DFT results

According to HSE06 + Boltzmann transport with a constant mean free path, Nb2 Se1 (space group C2/m, No. 12) (r2SCAN-relaxed structure, b < c < a) (remark: the same calculation in r2SCAN missed its lab check) has an orientationally averaged weak-field ordinary Hall coefficient at 295 K of -7.24 ×10⁻¹⁰ m³/C.
According to r²SCAN + Boltzmann transport with a constant mean free path, YMg4Cu (space group Cmmm) (r2SCAN structure, axes c < a < b) (remark: this method missed its lab check; a component's sign depends on the scattering that is assumed; the bands' parts of the mean Hall coefficient nearly cancel, so unequal scattering could change even its sign; so anisotropic that a polycrystal's value can lie far from the mean) has an ordinary R_H (B ∥ a, B → 0, 295 K) of -0.460 ×10⁻¹⁰ m³/C, a low-field ordinary Hall constant at 295 K for a field applied along the b direction (positive if hole-like) of -0.075 ×10⁻¹⁰ m³/C, a normal Hall coefficient at 295 K in a weak magnetic field parallel to c (negative for n-type conduction) of -3.48 ×10⁻¹⁰ m³/C and an orientationally averaged weak-field ordinary Hall coefficient at 295 K of -1.34 ×10⁻¹⁰ m³/C.
At the PBEsol + Boltzmann transport with a constant mean free path level, Hf1 Os1 P1 (space group P-62m, No. 189) (structure optimized with r2SCAN) (remark: the same calculation in r2SCAN missed its lab check; a component's sign depends on the scattering that is assumed; so anisotropic that a polycrystal's value can lie far from the mean) shows an ordinary R_H (B ∥ a, B → 0, 295 K) of 0.949 ×10⁻¹⁰ m³/C, a normal Hall coefficient at 295 K in a weak magnetic field parallel to c (negative for n-type conduction) of 14.5 ×10⁻¹⁰ m³/C and an orientationally averaged weak-field ordinary Hall coefficient at 295 K of 5.46 ×10⁻¹⁰ m³/C.
According to r²SCAN + Boltzmann transport with a constant relaxation time, Bi1 Ni2 Y5 (space group I4/mcm, No. 140) (structure optimized with r2SCAN) (remark: this method missed its lab check on Hall coefficients for a constant mean free path) has an ordinary R_H (B ∥ a, B → 0, 295 K) of 9.26 ×10⁻¹⁰ m³/C, a normal Hall coefficient at 295 K in a weak magnetic field parallel to c (negative for n-type conduction) of -7.36 ×10⁻¹⁰ m³/C and an orientationally averaged weak-field ordinary Hall coefficient at 295 K of 3.72 ×10⁻¹⁰ m³/C.
At the r²SCAN + Boltzmann transport with a constant mean free path level, Be12 Pd1 (space group I4/mmm, No. 139) (structure optimized with r2SCAN) (remark: this method missed its lab check; a component's sign depends on the scattering that is assumed; the bands' parts of the mean Hall coefficient nearly cancel, so unequal scattering could change even its sign) shows an ordinary R_H (B ∥ a, B → 0, 295 K) of 4.09 ×10⁻¹⁰ m³/C, a normal Hall coefficient at 295 K in a weak magnetic field parallel to c (negative for n-type conduction) of -0.179 ×10⁻¹⁰ m³/C and an orientationally averaged weak-field ordinary Hall coefficient at 295 K of 2.67 ×10⁻¹⁰ m³/C.
According to r²SCAN + SOC + Boltzmann transport with a constant mean free path, Nb2B3 (space group Cmcm) (r2SCAN structure, axes c < a < b) (remark: the same calculation in r2SCAN missed its lab check) has an ordinary R_H (B ∥ a, B → 0, 295 K) of -0.529 ×10⁻¹⁰ m³/C, a low-field ordinary Hall constant at 295 K for a field applied along the b direction (positive if hole-like) of -0.094 ×10⁻¹⁰ m³/C, a normal Hall coefficient at 295 K in a weak magnetic field parallel to c (negative for n-type conduction) of -0.725 ×10⁻¹⁰ m³/C and an orientationally averaged weak-field ordinary Hall coefficient at 295 K of -0.449 ×10⁻¹⁰ m³/C.
At the PBEsol + Boltzmann transport with a constant mean free path level, Hf5 Sb3 Zn1 (space group P6_3/mcm, No. 193) (structure optimized with r2SCAN) (remark: the same calculation in r2SCAN missed its lab check) shows an ordinary R_H (B ∥ a, B → 0, 295 K) of 3.24 ×10⁻¹⁰ m³/C, a normal Hall coefficient at 295 K in a weak magnetic field parallel to c (negative for n-type conduction) of -11.0 ×10⁻¹⁰ m³/C and an orientationally averaged weak-field ordinary Hall coefficient at 295 K of -1.52 ×10⁻¹⁰ m³/C.
At the LAK + Boltzmann transport with a constant mean free path level, In1 N1 Ti2 (space group P6_3/mmc, No. 194) (structure optimized with r2SCAN) (remark: the same calculation in r2SCAN missed its lab check) shows an ordinary R_H (B ∥ a, B → 0, 295 K) of -2.03 ×10⁻¹⁰ m³/C, a normal Hall coefficient at 295 K in a weak magnetic field parallel to c (negative for n-type conduction) of -3.58 ×10⁻¹⁰ m³/C and an orientationally averaged weak-field ordinary Hall coefficient at 295 K of -2.55 ×10⁻¹⁰ m³/C.
At the r²SCAN + SOC + Boltzmann transport with a constant relaxation time level, α-molybdenum disilicide (space group I4/mmm, No. 139) (structure optimized with r2SCAN) (remark: the same calculation in r2SCAN missed its lab check on Hall coefficients for a constant mean free path) shows an ordinary R_H (B ∥ a, B → 0, 295 K) of -7.94 ×10⁻¹⁰ m³/C, a normal Hall coefficient at 295 K in a weak magnetic field parallel to c (negative for n-type conduction) of 55.0 ×10⁻¹⁰ m³/C and an orientationally averaged weak-field ordinary Hall coefficient at 295 K of 13.1 ×10⁻¹⁰ m³/C.
According to r²SCAN + Boltzmann transport with a constant mean free path, Ga2 Ta3 (space group P4/mbm, No. 127) (structure optimized with r2SCAN) (remark: this method missed its lab check; so anisotropic that a polycrystal's value can lie far from the mean) has an ordinary R_H (B ∥ a, B → 0, 295 K) of 4.91 ×10⁻¹⁰ m³/C, a normal Hall coefficient at 295 K in a weak magnetic field parallel to c (negative for n-type conduction) of -2.92 ×10⁻¹⁰ m³/C and an orientationally averaged weak-field ordinary Hall coefficient at 295 K of 2.30 ×10⁻¹⁰ m³/C.
At the r²SCAN + Boltzmann transport with a constant mean free path level, Ni3S2 (space group R32) (r2SCAN structure) (remark: this method missed its lab check; the bands' parts of the mean Hall coefficient nearly cancel, so unequal scattering could change even its sign) shows an ordinary R_H (B ∥ a, B → 0, 295 K) of -0.593 ×10⁻¹⁰ m³/C, a normal Hall coefficient at 295 K in a weak magnetic field parallel to c (negative for n-type conduction) of -1.72 ×10⁻¹⁰ m³/C and an orientationally averaged weak-field ordinary Hall coefficient at 295 K of -0.967 ×10⁻¹⁰ m³/C.
According to r²SCAN + Boltzmann transport with a constant mean free path, Rh3 W1 (space group P6_3/mmc, No. 194) (structure optimized with r2SCAN) (remark: this method missed its lab check) has an ordinary R_H (B ∥ a, B → 0, 295 K) of 0.599 ×10⁻¹⁰ m³/C, a normal Hall coefficient at 295 K in a weak magnetic field parallel to c (negative for n-type conduction) of 2.23 ×10⁻¹⁰ m³/C and an orientationally averaged weak-field ordinary Hall coefficient at 295 K of 1.14 ×10⁻¹⁰ m³/C.
According to LAK + Boltzmann transport with a constant mean free path, Ca1 Zn2 (space group Imma, No. 74) (r2SCAN-relaxed structure, a < b < c) (remark: the same calculation in r2SCAN missed its lab check; the mean Hall coefficient's sign depends on the scattering that is assumed) has an ordinary R_H (B ∥ a, B → 0, 295 K) of -1.77 ×10⁻¹⁰ m³/C, a low-field ordinary Hall constant at 295 K for a field applied along the b direction (positive if hole-like) of -1.35 ×10⁻¹⁰ m³/C, a normal Hall coefficient at 295 K in a weak magnetic field parallel to c (negative for n-type conduction) of 2.17 ×10⁻¹⁰ m³/C and an orientationally averaged weak-field ordinary Hall coefficient at 295 K of -0.316 ×10⁻¹⁰ m³/C.
According to r²SCAN + Boltzmann transport with a constant relaxation time, Rh3Te8 (space group R-3) (r2SCAN structure) (remark: this method missed its lab check on Hall coefficients for a constant mean free path; without dispersion, so weakly bound layers or chains may lie too far apart; so anisotropic that a polycrystal's value can lie far from the mean) has an ordinary R_H (B ∥ a, B → 0, 295 K) of -12.1 ×10⁻¹⁰ m³/C, a normal Hall coefficient at 295 K in a weak magnetic field parallel to c (negative for n-type conduction) of -15.3 ×10⁻¹⁰ m³/C and an orientationally averaged weak-field ordinary Hall coefficient at 295 K of -13.2 ×10⁻¹⁰ m³/C.
At the r²SCAN + Boltzmann transport with electron-phonon scattering level, δ-Pd2Al3 (space group P-3m1, No. 164) (remark: this method missed its lab check on Hall coefficients for a constant mean free path) shows an ordinary R_H (B ∥ a, B → 0, 295 K) of 2.59 ×10⁻¹⁰ m³/C, a normal Hall coefficient at 295 K in a weak magnetic field parallel to c (negative for n-type conduction) of 3.91 ×10⁻¹⁰ m³/C, an orientationally averaged weak-field ordinary Hall coefficient at 295 K of 3.03 ×10⁻¹⁰ m³/C and a 295 K Hall mobility calculated from directional means (phonon scattering only) of 49 cm2/V·s.
According to PBEsol + Boltzmann transport with electron-phonon scattering, L12 LaPb3 (space group Pm-3m) (remark: the same calculation in r2SCAN missed its lab check on Hall coefficients for a constant mean free path; may not be converged) has an ordinary R_H at 295 K (low-field limit, negative if electron-like) of 0.048 ×10⁻¹⁰ m³/C.
According to r²SCAN + Boltzmann transport with a constant mean free path, Sc5Ge3 (space group P63/mcm) (r2SCAN structure) (remark: this method missed its lab check) has an ordinary R_H (B ∥ a, B → 0, 295 K) of -4.89 ×10⁻¹⁰ m³/C, a normal Hall coefficient at 295 K in a weak magnetic field parallel to c (negative for n-type conduction) of -9.07 ×10⁻¹⁰ m³/C and an orientationally averaged weak-field ordinary Hall coefficient at 295 K of -6.28 ×10⁻¹⁰ m³/C.
At the LAK + Boltzmann transport with a constant relaxation time level, B2 Ir5 Mg2 Zn1 (space group P4/mbm, No. 127) (structure optimized with r2SCAN) (remark: the same calculation in r2SCAN missed its lab check on Hall coefficients for a constant mean free path; a component's sign depends on the scattering that is assumed; so anisotropic that a polycrystal's value can lie far from the mean) shows an ordinary R_H (B ∥ a, B → 0, 295 K) of 1.31 ×10⁻¹⁰ m³/C, a normal Hall coefficient at 295 K in a weak magnetic field parallel to c (negative for n-type conduction) of 0.811 ×10⁻¹⁰ m³/C and an orientationally averaged weak-field ordinary Hall coefficient at 295 K of 1.15 ×10⁻¹⁰ m³/C.
According to LAK + Boltzmann transport with a constant mean free path, B4 Ir4 La1 (space group P4_2/n, No. 86) (structure optimized with r2SCAN) (remark: the same calculation in r2SCAN missed its lab check; so anisotropic that a polycrystal's value can lie far from the mean) has an ordinary R_H (B ∥ a, B → 0, 295 K) of 4.90 ×10⁻¹⁰ m³/C, a normal Hall coefficient at 295 K in a weak magnetic field parallel to c (negative for n-type conduction) of -34.7 ×10⁻¹⁰ m³/C and an orientationally averaged weak-field ordinary Hall coefficient at 295 K of -8.28 ×10⁻¹⁰ m³/C.
At the HSE06 + Boltzmann transport with a constant relaxation time level, tetragonal molybdenum monoboride (structure optimized with r2SCAN) (remark: the same calculation in r2SCAN missed its lab check on Hall coefficients for a constant mean free path) shows an ordinary R_H (B ∥ a, B → 0, 295 K) of -1.14 ×10⁻¹⁰ m³/C, a normal Hall coefficient at 295 K in a weak magnetic field parallel to c (negative for n-type conduction) of -0.153 ×10⁻¹⁰ m³/C and an orientationally averaged weak-field ordinary Hall coefficient at 295 K of -0.813 ×10⁻¹⁰ m³/C.
According to HSE06 + Boltzmann transport with a constant mean free path, Ca1 Ni2 P2 (space group I4/mmm, No. 139) (structure optimized with r2SCAN) (remark: the same calculation in r2SCAN missed its lab check) has an ordinary R_H (B ∥ a, B → 0, 295 K) of -0.466 ×10⁻¹⁰ m³/C, a normal Hall coefficient at 295 K in a weak magnetic field parallel to c (negative for n-type conduction) of -0.078 ×10⁻¹⁰ m³/C and an orientationally averaged weak-field ordinary Hall coefficient at 295 K of -0.337 ×10⁻¹⁰ m³/C.
At the PBEsol + Boltzmann transport with a constant mean free path level, cubic Laves phase HfW2 (structure optimized with r2SCAN) (remark: the same calculation in r2SCAN missed its lab check; the mean Hall coefficient's sign depends on the scattering that is assumed) shows an ordinary R_H at 295 K (low-field limit, negative if electron-like) of -1.12 ×10⁻¹⁰ m³/C.
According to HSE06 + Boltzmann transport with a constant mean free path, Ba1 Hg1 (space group Pm-3m, No. 221) (structure optimized with r2SCAN) (remark: the same calculation in r2SCAN missed its lab check; the mean Hall coefficient's sign depends on the scattering that is assumed) has an ordinary R_H at 295 K (low-field limit, negative if electron-like) of 1.74 ×10⁻¹⁰ m³/C.
According to HSE06 + Boltzmann transport with a constant mean free path, Ir1 La4 Mg1 (space group F-43m, No. 216) (structure optimized with r2SCAN) (remark: the same calculation in r2SCAN missed its lab check) has an ordinary R_H at 295 K (low-field limit, negative if electron-like) of 0.081 ×10⁻¹⁰ m³/C.
At the LAK + Boltzmann transport with a constant relaxation time level, Rh3 Te2 (space group Cmcm, No. 63) (DFT-r2SCAN optimised structure, a_0 < c_0 < b_0) (remark: the same calculation in r2SCAN missed its lab check on Hall coefficients for a constant mean free path; the mean Hall coefficient's sign depends on the scattering that is assumed; so anisotropic that a polycrystal's value can lie far from the mean) shows an ordinary R_H (B ∥ a, B → 0, 295 K) of -4.02 ×10⁻¹⁰ m³/C, a low-field ordinary Hall constant at 295 K for a field applied along the b direction (positive if hole-like) of 2.71 ×10⁻¹⁰ m³/C, a normal Hall coefficient at 295 K in a weak magnetic field parallel to c (negative for n-type conduction) of 1.80 ×10⁻¹⁰ m³/C and an orientationally averaged weak-field ordinary Hall coefficient at 295 K of 0.164 ×10⁻¹⁰ m³/C.
At the LAK + Boltzmann transport with a constant relaxation time level, Ga4 Lu1 Ni1 (space group Cmcm, No. 63) (DFT-r2SCAN optimised structure, a_0 < c_0 < b_0) (remark: the same calculation in r2SCAN missed its lab check on Hall coefficients for a constant mean free path; so anisotropic that a polycrystal's value can lie far from the mean) shows an ordinary R_H (B ∥ a, B → 0, 295 K) of 1.37 ×10⁻¹⁰ m³/C, a low-field ordinary Hall constant at 295 K for a field applied along the b direction (positive if hole-like) of 1.72 ×10⁻¹⁰ m³/C, a normal Hall coefficient at 295 K in a weak magnetic field parallel to c (negative for n-type conduction) of 0.602 ×10⁻¹⁰ m³/C and an orientationally averaged weak-field ordinary Hall coefficient at 295 K of 1.23 ×10⁻¹⁰ m³/C.
At the LAK + Boltzmann transport with a constant relaxation time level, β-LuAlB4 (r2SCAN-relaxed structure, c < a < b) (remark: the same calculation in r2SCAN missed its lab check on Hall coefficients for a constant mean free path; so anisotropic that a polycrystal's value can lie far from the mean) shows an ordinary R_H (B ∥ a, B → 0, 295 K) of -1.24 ×10⁻¹⁰ m³/C, a low-field ordinary Hall constant at 295 K for a field applied along the b direction (positive if hole-like) of 2.37 ×10⁻¹⁰ m³/C, a normal Hall coefficient at 295 K in a weak magnetic field parallel to c (negative for n-type conduction) of -5.73 ×10⁻¹⁰ m³/C and an orientationally averaged weak-field ordinary Hall coefficient at 295 K of -1.53 ×10⁻¹⁰ m³/C.
According to r²SCAN + SOC + Boltzmann transport with a constant mean free path, Ni2 Ta1 Te3 (space group P2_1/m, No. 11) (geometry optimized at the r²SCAN level, axis convention b < a < c) (remark: the same calculation in r2SCAN missed its lab check; without dispersion, so weakly bound layers or chains may lie too far apart; the mean Hall coefficient's sign depends on the scattering that is assumed; so anisotropic that a polycrystal's value can lie far from the mean; numerically unsure, as it hardly conducts in one direction) has an orientationally averaged weak-field ordinary Hall coefficient at 295 K of 12.8 ×10⁻¹⁰ m³/C.
According to r²SCAN + SOC + Boltzmann transport with a constant relaxation time, L12 ScPt3 (structure optimized with r2SCAN) (remark: the same calculation in r2SCAN missed its lab check on Hall coefficients for a constant mean free path) has an ordinary R_H at 295 K (low-field limit, negative if electron-like) of 2.12 ×10⁻¹⁰ m³/C.
At the PBEsol + Boltzmann transport with electron-phonon scattering level, Cu1 Mg1 Sn1 (space group F-43m, No. 216) (remark: the same calculation in r2SCAN missed its lab check on Hall coefficients for a constant mean free path) shows an ordinary R_H at 295 K (low-field limit, negative if electron-like) of 2.09 ×10⁻¹⁰ m³/C and a 295 K carrier Hall mobility (phonon scattering only) of 38 cm2/V·s.
According to HSE06 + Boltzmann transport with a constant relaxation time, YVB4 (space group Pbam) (r2SCAN structure, axes c < a < b) (remark: the same calculation in r2SCAN missed its lab check on Hall coefficients for a constant mean free path; so anisotropic that a polycrystal's value can lie far from the mean) has an ordinary R_H (B ∥ a, B → 0, 295 K) of -37.0 ×10⁻¹⁰ m³/C, a low-field ordinary Hall constant at 295 K for a field applied along the b direction (positive if hole-like) of -29.5 ×10⁻¹⁰ m³/C, a normal Hall coefficient at 295 K in a weak magnetic field parallel to c (negative for n-type conduction) of 18.7 ×10⁻¹⁰ m³/C and an orientationally averaged weak-field ordinary Hall coefficient at 295 K of -15.9 ×10⁻¹⁰ m³/C.
According to r²SCAN + SOC + Boltzmann transport with a constant mean free path, B2 Mo2 Os1 (space group Pnnm, No. 58) (r2SCAN-relaxed structure, c < a < b) (remark: the same calculation in r2SCAN missed its lab check) has an ordinary R_H (B ∥ a, B → 0, 295 K) of -1.14 ×10⁻¹⁰ m³/C, a low-field ordinary Hall constant at 295 K for a field applied along the b direction (positive if hole-like) of 0.973 ×10⁻¹⁰ m³/C, a normal Hall coefficient at 295 K in a weak magnetic field parallel to c (negative for n-type conduction) of -0.469 ×10⁻¹⁰ m³/C and an orientationally averaged weak-field ordinary Hall coefficient at 295 K of -0.212 ×10⁻¹⁰ m³/C.